With r²SCAN, we obtain for the (11-22) surface of YGa2 (space group P6/mmm) an electron work function of 4.02 eV. With r²SCAN, we obtain for orthorhombic La5Cu6 (space group Cmmm, #65) (remark: the magnetic order is undecided) a largest site-resolved magnetic moment of 0.10 Bohr magnetons, a μ0M of 0.05 T and an absolute value of the spin polarization at EF of 0.00 %. With r²SCAN, we obtain for monoclinic La12Y11AlO24(O2)12 (space group Cm, #8) a ΔEf of -3.10 eV atom⁻¹. With r²SCAN, we obtain for tetragonal BeCdGe2As4 (space group I-4, #82) a G-modulus of 42 GPa and an elastic modulus (E) of 104 GPa.